First-principles data

[HSE06 (relaxed in HSE06)] self-trapped holes (a peroxide at charge +2) in amorphous In-Ga oxide (In:Ga = 1:5) (remark: a learned potential made the glass; not checked against measurements, and a related check on crystals missed): SD of ε(+2/0) over sites at the valence band top = 0.16 eV, SD of ε(+2/+1) over sites at the valence band top = 0.25 eV, SD of ε(+1/0) over sites at the valence band top = 0.12 eV, site-to-site standard deviation of the +2/0 thermodynamic transition level measured from the valence band maximum (sites at the valence band edge) = 0.12 eV, site-to-site standard deviation of the +2/+1 thermodynamic transition level measured from the valence band maximum (sites at the valence band edge) = 0.22 eV, site-to-site standard deviation of the +1/0 thermodynamic transition level measured from the valence band maximum (sites at the valence band edge) = 0.08 eV